Simulation summary

According to r2SCAN on HSE06 geometries, a substitutional Tc impurity at the Ti site in rutile titanium dioxide (space group P4_2/mnm, no. 136) (charge 0, spin 3/2, about D2h symmetry, nucleus: Ti with 6 O at 1.93 to 2.00 Å, 2.98 Å from the atom with the most spin, mean of 2 alike) (remark: hardly checked against measurements for such a metal; in a test radical the isotropic part was over 25% off the all-electron value) has a ⁴⁷Ti Fermi contact term a_iso of -2.79 MHz and a dipolar hyperfine constant T for ⁴⁷Ti (A∥ = a_iso + 2T) of -0.15 MHz.